Calculated properties

compound; space group; case; functional; remark; result
WPtRu; No. 129; -; PBEsol; -; "c-axis ρe-ph at 300 K 38.51 μΩ-cm; electron-phonon coupling parameter 0.288; conduction-electron mean free path at 300 K 9.040 nm"
Ba2Zn2AsSbF2; P4mm; -0.5% uniaxial strain along [100]; r2SCAN; -; "total energy per atom referenced to zero strain 0.155 meV/atom; uniaxial stress (tension positive) -0.441 GPa"
Na2Pb2S3; C2/m; -; PET-OMAD-S (machine-learned potential); -; "Hill shear modulus 12.18 GPa; Young's modulus E in the Hill approximation 31.14 GPa; Voigt-Reuss-Hill Poisson ratio ν_VRH 0.279; polycrystalline longitudinal elastic wave velocity vl 2.919 km s⁻¹; shear sound speed (polycrystalline) 1.617 km s⁻¹; Debye temperature from elastic constants 175.9 K"
cubic double perovskite strontium aluminum niobate; -; -; PBEsol; without LO-TO splitting; maximum zone-center phonon frequency (no LO-TO splitting) 839 cm⁻¹
CaYGaSi; Amm2; -; HSE06; doubtful: it includes the strain energy of another functional's geometry; heat of formation -0.67 eV per atom
NbW2Mo2C5; No. 156; -; PBEsol; -; resistivity ρ at 300 K 20.0 μΩ-cm
FrZnI3; P63/mmc; -; PBEsol; doubtful; hole effective mass (harmonic mean over directions) 0.902 m0
BaTiP2O8; No. 164; -; PBEsol; doubtful; hole effective mass (harmonic mean over directions) 2.835 m0
L21 MnCo2Ge; -; at 10 GPa; r2SCAN; -; lowest zone-center optical phonon frequency (negative if imaginary) 242.6 cm⁻¹
Ca2TlInBr5Cl; P1; -; MGGAC; -; electron effective mass 0.86 m0
Ga4AlAs3Sb2; No. 160; -; LDA; -; atomic volume 24.4 Å^3/atom
MgCd3S2Te2; No. 8; -; PBEsol; without LO-TO splitting; maximum zone-center phonon frequency (no LO-TO splitting) 330 cm⁻¹